Calculated properties

According to HISS, Cr2Ta2C3 in C2/m has an average DOS within approximately ±0.2 eV of the Fermi level of 0.124 states/eV per atom, a Hill-averaged shear modulus GH of 186.4 GPa, a Young's modulus (Voigt–Reuss–Hill average) of 459.0 GPa, a ν_VRH of 0.231, a vL (polycrystal) of 6.874 km/s and a transverse elastic wave velocity in the polycrystal of 4.066 km/s.

According to WC, TiTaInC in P6_3mc (in the TiVInC lattice) has an average DOS within approximately ±0.2 eV of the Fermi level of 0.304 states/eV per atom.